Computed values

Formula  Space group  Case  Functional  Ionization energy [eV]
Sr2MgSb2  Cmc21  (110) surface, 9.2 Å film  TASK  2.88
CsNa2CuS2(100) slab  I4/mmm  film 4.9 angstroms in thickness  HSE12  4.18